cubic BaPbNbVO$_6$ [F-43m, No. 216] | r²SCAN | calculated band gap 0.00 eV